DFT results

r²SCAN-L gives intermetallic SrCaMg2Ag4 (space group Pmm2, orthorhombic) (+1.2% (010) biaxial strain) a density of states within about 0.2 eV of the Fermi level of 0.467 states/eV per atom.
DFT (LDA) predicts that intermetallic MnFe2Al3 (space group Cmmm, orthorhombic) (at 8 gigapascals) has a density of states within about 0.2 eV of the Fermi level of 1.025 states/eV per atom, a spin polarisation near the Fermi level of -53.82 % and a largest spin moment on one atom of 1.902 μB.
LAK gives Cd2SeTe (space group P4/nmm, tetragonal) (uniaxial [100] strain of +3%) a density of states within about 0.2 eV of the Fermi level of 0.154 states/eV per atom.
HISS gives Zr2Nb2Ge3 (space group C2/m) a density of states within about 0.2 eV of the Fermi level of 0.322 states/eV per atom.
DFT-r2SCAN predicts that intermetallic Sc2NiGa2 (space group Amm2, orthorhombic) has a density of states within about 0.2 eV of the Fermi level of 0.593 states/eV per atom.
DFT-PBEsol predicts that Y3RhAgPdGa3 (space group P-6, hexagonal) (uniaxial [11-20] strain of -1.5%) has a density of states within about 0.2 eV of the Fermi level of 0.799 states/eV per atom, an energy relative to the unstrained cell of 0.873 meV/atom and a uniaxial stress, positive in tension of -1.106 GPa.
optB88-vdW gives intermetallic LaFeCuAl5 (space group Imm2, orthorhombic) ([001]–[010] shear strain: +6.75%) a density of states within about 0.2 eV of the Fermi level of 0.527 states/eV per atom, an energy relative to the unstrained cell of 12.10 meV/atom and a shear stress of 3.199 GPa.
DFT-PBEsol gives intermetallic Rh3Co4Ni (space group Pm, monoclinic) ([100]–[010] shear strain: +2.25%) a density of states within about 0.2 eV of the Fermi level of 1.439 states/eV per atom, a spin polarisation near the Fermi level of -16.74 %, a largest spin moment on one atom of 1.758 μB, an energy relative to the unstrained cell of 1.226 meV/atom and a shear stress of 1.537 GPa.